Computed values

Calculations on an O atom (bonded to 1 In, 1 Ga and 1 Zn; to 2 In, 1 Ga and 1 Zn without the defect; 1.97 Å from the defect) at an O vacancy (charge +2; the missing O was bonded to 1 In, 1 Ga and 2 Zn; nearest metals Zn at 1.9 Å, Ga at 2.4 Å, Zn at 2.5 Å, In at 2.6 Å and Ga at 3.4 Å) in amorphous InGaZnO4 with LAK on r2SCAN geometries (remark: such values missed their lab check; a learned potential made the glass; includes a lasting rearrangement of the glass) yield a C_Q (e²qQ/h) of ¹⁷O of 4.57 MHz.